Computed values

Calculations on a (001) surface slab of IrPt (thickness ~8 Å, Ni replacing the outermost Ir atoms) with LDA yield an electronic DOS in a window of about ±0.2 eV centered on the Fermi energy of 1.612 states/eV per atom.
Calculations on the (100) surface plane of BeAg₂SnS₄ (beryllium silver tin sulfide) in I-4 (14.1 Å thick film) with HSE yield a calculated bandgap energy of 2.45 eV.
With SCAN+rVV10, we obtain for P replacing Te (P<sub>Te</sub>) (next to 2 Ac, 3 Na and 1 Sb) in Na<sub>2</sub>AcSbTe<sub>4</sub> in P2/m, No. 10 (1 of 16 replaced) a calculated energy separation between the highest filled and lowest empty states of 0.000 eV.
With HSE, we obtain for AuTlS2 in P4/mbm a lattice parameter along the a axis of 7.694 Å, a c lattice constant of 3.492 Å, a mass density of 7.478 g cm⁻³, a mean NN distance of 2.622 Å and a minimum nearest-neighbour distance of 2.354 Å.
Calculations on Pb replacing Ni (Pb<sub>Ni</sub>) in ilmenite nickel titanate (1 of 8 replaced) with HSE (remark: not the ground state) yield a lattice parameter along the a axis of 5.087 Å, a c lattice constant of 14.01 Å, a mean dopant-site bond length (CN = 6) of 2.382 Å and a volumetric strain based on volume per atom of 4.210 %.
With GGA-PBEsol, we obtain for the (1 0 0) facet of CaNiSi<sub>3</sub> in I4mm, No. 107 (8.1 Å thick film) a work function Φ of 4.14 eV.
With GAM, we obtain for the (1 0 0) facet of ordered SrSe<sub>0.8</sub>Te<sub>0.2</sub> in I4/m, No. 87 (9.9 Å thick film) a VBM depth below vacuum of 4.31 eV.
With HSE, we obtain for the (1 0 0) facet of Sr<sub>3</sub>AsSb in Pmmn, No. 59 (4.7 Å thick film) a surface energy of 0.64 J/m2.